At the r2SCAN on r2SCAN+rVV10 geometries level, the adsorbed product of the step O-H* + MgCp2 → O-Mg(C5H5)* + CpH on hydroxylated β-Ga2O3(010) surface with 5.8 terminal and 5.8 bridging OH groups per nm² (coverage 0.73 per nm²) (remark: the product may have lower forms) shows a change in vacuum level on adsorption (after minus before) of 0.26 eV.